First-principles data

HSE06, of the electrons alone, at long wavelengths gives LaBiAl2O6 [R3, #146] an optical anisotropy Δn of 0.045 and an optical index n of 2.187. r2SCAN+rVV10 predicts that Ti8CO4 [P-4m2, #115] has a spin polarization of the current (negative for minority spin) of 0.0 %, an rms Fermi velocity of 1.73 10⁵ m/s, a lowest Drude plasma frequency in any crystal direction of 2.22 eV, a resistivity × mean free path (ρλ) of 19.3 10⁻¹⁶ Ω m², a product of bulk resistivity and mean free path along the most favourable axis of 18.8 10⁻¹⁶ Ω m² and a (ρλ)_max (worst axis) of 19.5 10⁻¹⁶ Ω m². DFT (PBEsol) gives Zr2SiH [I4/mcm, #140] a volume of 14.7 A^3/atom. r2SCAN, for the best-conducting or the mean polarisation predicts that LuIr3B2 [P6/mmm] has an energy of the first plasmon for the polarisation of highest conductivity or averaged over polarisations of 22.81 eV. r2SCAN+rVV10 gives InSb2Se4Br [C2/m, #12] an effective hole mass m_h* along the direction of largest mass of 1.99 m_0, a separation ΔE between the top valence band and the next lower band at the hole band edge of 0.39 eV, a smallest vertical gap to the next band up among states near the conduction band edge of 0.13 eV, a minimum energy spacing between the highest and second-highest valence bands near the band edge of 0.08 eV, a heavier-carrier mean m* of 0.80 m_0 and an e–h directional contrast of 2.8. r2SCAN meta-GGA predicts that Ce2N2S [P-3m1, #164] has a K_0 of 122 GPa. r2SCAN meta-GGA gives SrPtBe [P2_13, #198] a volume of 21.0 A^3/atom. r2SCAN+rVV10 predicts that Cs2LiYBr6 (CLYB) [Fm-3m, #225] has a mean refractive index change per unit pressure of 27.78 10⁻³ per GPa, a maximum stress-optic coefficient of 2.48 per TPa, a max. AOFM for longitudinal acoustic waves of 15.1 10⁻¹⁵ s³/kg and a highest value of the Brillouin figure n⁷p²/(ρv) of 211.8 10⁻⁹ m² s/kg. r2SCAN, from the optical spectrum predicts that MgPt [Pm-3m, #221] has a free-carrier plasma energy of 7.61 eV. rev-vdW-DF2 gives SrCu2O3 [Cmmm, #65] a highest magnetic moment on any atom of 0.26 μ_B, a net magnetization of 0.00 T and an energy advantage of parallel spin alignment over the best alternative arrangement of -8 meV per magnetic atom. r2SCAN meta-GGA gives MgCdGeSe4 [Imma, #74] a D_calc of 5.11 g/cm^3, a decomposition energy (negative if stable) of 145 meV atom⁻¹, a crystal binding energy relative to isolated atoms of 3.03 eV atom⁻¹ and an electronic density of states at the Fermi level N(E_F) of 0.01 per eV per atom. r2SCAN meta-GGA predicts that Y2C2I [C2/c, #15] has a spin polarization of the current (negative for minority spin) of 0.0 %, a lowest Drude plasma frequency in any crystal direction of 0.91 eV, a max. eigenvalue of the ω_p tensor of 4.26 eV, a resistivity × mean free path (ρλ) of 34.6 10⁻¹⁶ Ω m², a product of bulk resistivity and mean free path along the most favourable axis of 16.5 10⁻¹⁶ Ω m² and a (ρλ)_max (worst axis) of 328.3 10⁻¹⁶ Ω m². Boltzmann equation in PET-OMat, on a structure that the potential relaxed and DFT didn't gives TiFeOsSi [P4/nmm, #129] (temperature: 300) a directionally averaged lattice contribution to the thermal conductivity at 300 K (MLFF + BTE) of 16.90 W m⁻¹ K⁻¹, a largest eigenvalue of the κ_l tensor at 300 K (MLIP + BTE) of 18.76 W m⁻¹ K⁻¹, a lowest principal lattice thermal conductivity (LTC) at 300 K from a phonon BTE calculation with a machine learning potential (MLP) of 13.18 W m⁻¹ K⁻¹, a lattice thermal conductivity anisotropy ratio κ_max/κ_min at 300 K (BTE, machine-learned potential) of 1.42, an isotopically pure mean κ_L at 300 K (MLIP, BTE) of 17.57 W m⁻¹ K⁻¹ and a mean ratio of phonon linewidth to phonon frequency at 300 K from the Boltzmann equation with MLIP force constants of 0.5 %. full matrix elements in PBEsol, on HSE06's bands predicts that ZnO (zinc oxide) [P4_2/mnm, #136] (carriers: electrons) has a μ_n computed using full matrix elements of 400 cm2/V·s. r2SCAN meta-GGA gives LaPaO4 [R-3m, #166] an optical dielectric constant of 5.02, a lowest Γ-point optical vibrational wavenumber of 108 1/cm and a top of the phonon spectrum at Γ with the LO–TO correction applied of 633 1/cm. r2SCAN meta-GGA gives Na6SnSb [P-6m2, #187] an rms Fermi velocity of 3.30 10⁵ m/s and an intermediate-to-minimum plasma frequency ratio of 5.7. r2SCAN+rVV10 predicts that NbSeS2 [P2_1/m, #11] has a volume of 19.2 A^3/atom. r2SCAN meta-GGA gives VTc [Pm-3m, #221] a r2SCAN resistivity of a square wire of width 8 nm at 300 K of 20.1 μΩ-cm. r2SCAN+rVV10 with independent particles and HSE06's gap gives LiBaBS3 [P21/c] a high-frequency dielectric constant ε_∞ in the independent-particle approximation of 4.62, an Abbe coefficient of 19.0, a spread in the absorption edge across light polarizations of 0.26 eV, a photovoltaic efficiency limit for an absorber thickness of 500 nm of 0.7 % and an absorption coefficient at 589 nm of 0.00 per μm. r2SCAN meta-GGA gives Ba6CdSn3Nb2O18 [P-3m1, #164] a K_0 of 150 GPa. r2SCAN meta-GGA predicts that Cd3PoSe2 [Imm2, #44] has a heat of formation of -0.61 eV atom⁻¹. HSE06 hybrid DFT gives NaAgAs2Te4 [C2/m, #12] a calculated energy band gap of 0.77 eV. r2SCAN meta-GGA gives Pb2InSe2Br [Imm2, #44] a volume of 31.4 A^3/atom. r2SCAN meta-GGA predicts that Sr3Al2Ge2 [Immm, #71] has a lowest Drude plasma frequency in any crystal direction of 0.72 eV, a max. eigenvalue of the ω_p tensor of 2.95 eV, an rms Fermi velocity of 4.63 10⁵ m/s, a resistivity × mean free path (ρλ) of 44.3 10⁻¹⁶ Ω m², a product of bulk resistivity and mean free path along the most favourable axis of 25.3 10⁻¹⁶ Ω m² and a (ρλ)_max (worst axis) of 462.1 10⁻¹⁶ Ω m². r2SCAN meta-GGA predicts that Nb3SiB5 [P-62m] has a solar absorptance of a flat surface of 25 %, a plasmonic quality factor −ε_1/ε_2 at 633 nm of 0.89 and a reflectance at 633 nm of 73 %. r2SCAN+rVV10 predicts that ordered CsBr1.5Cl1.5 [Pmc2_1, #26] has a calculated energy band gap of 2.63 eV. r2SCAN meta-GGA gives LaRhGe [Pnma, #62] a total magnetic moment per atom of 0.00 μ_B/atom. HSE06 hybrid DFT predicts that ReO3-type calcium hexafluorozirconate has a calculated energy band gap of 9.26 eV. r2SCAN meta-GGA gives SrPd2Ag3 [Amm2] a minimum over directions of the r2SCAN phonon-limited resistivity ρ at 300 K of 5.92 μΩ-cm. r2SCAN meta-GGA predicts that Sc2AlO3(BO3) [C2/m, #12] has a D_calc of 3.41 g/cm^3, a decomposition energy (negative if stable) of 30 meV atom⁻¹ and a crystal binding energy relative to isolated atoms of 6.89 eV atom⁻¹. r2SCAN meta-GGA gives RbKWO4 [Cm] an optical dielectric constant of 2.54, a lowest Γ-point optical vibrational wavenumber of 34 1/cm and a top of the phonon spectrum at Γ with the LO–TO correction applied of 941 1/cm. a learned potential, at 300 K with vibrations, on a structure that the potential relaxed and DFT didn't predicts that Zr5Pb3P [P6_3/mcm, #193] has a V(300 K) from an ML potential including phonons of 21.49 A^3/atom.